Q: What does SG4 give for Al₃Ge₂PdSr₃ in P-62m?
A: The enthalpy of formation is -0.52 eV per atom.